Ti4CuGa5 (P4/m), (110) surface plane, 13.1 Å thick film by DFT-HSE06 → E_vac − EF 3.52 eV
chalcopyrite zinc tin arsenide by B3PW91 → computed maximum gap around the Fermi energy 0.872 eV, computed HOMO-LUMO energy gap ΔEHL 0.872 eV; vs lab value: band gap = 0.73 eV (chalcopyrite, at Γ)